Calculated properties

formula & space group & method & result \\
\hline
tetragonal RuAl & P4mm & hybrid DFT (HSE06) & density of states within about 0.2 eV of the Fermi level 0.460 states/eV per atom \\
Cu2ZnI4 & P-42m & DFT (r2SCAN) & lattice constant a 6.059 Å; lattice constant c 5.940 Å; density 5.331 g/cm³; mean distance to the nearest neighbour 2.617 Å; mean distance from I to its 3 nearest neighbours 2.621 Å \\
tetragonal GaMoO₄F & P4/nmm & evGW@r2SCAN & calculated smallest direct gap 6.564 eV \\
MgZn4Se5 & I-4m2 & DFT (PBEsol) & electron effective mass 0.11 electron masses \\